DFT results

monoclinic ordered In0.5GaAl0.5S3 [Cm, no. 8] by DFT-PBE -> average first-shell bond length around the S site 2.409 Å